Computed values

According to r2SCAN+rVV10, indium monoselenide in No. 166 has a net magnetization of 0.00 μB per atom. At the r2SCAN+rVV10 level, Pt2ZnAl in No. 4 shows a shear modulus G of 51 GPa and a tensile modulus of 142 GPa. According to r2SCAN+rVV10, the (100) surface of Ga2SbAs in Pna21 (remark: on (100), with the saddle 0.02 eV below the gas) has an activation energy for H2O dissociation from the gas phase (this run's DFT functional) of 0.00 eV. According to r2SCAN, Cu7Si2 in No. 63 has a net magnetization of 0.00 μB per atom. At the r2SCAN+rVV10 level, CsPa3O2N4 in No. 164 shows a calculated band gap of 1.95 eV. According to r2SCAN, Hf3Ir2ZnSb4 in No. 122 has a calculated density of 11.93 g/cm3 and a cohesive energy E_c of 4.98 eV/atom. According to r2SCAN, NiMn3Mo2N6 in No. 160 has a calculated density of 7.21 g/cm3, a signed distance to the hull of all other phases (positive above) of 37 meV per atom and a cohesive energy E_c of 5.02 eV/atom. At the r2SCAN+rVV10 level, a (110)-oriented surface of CuMg2ScTe4 in No. 82 (remark: may be polar) shows a specific surface energy of 0.49 J/m2.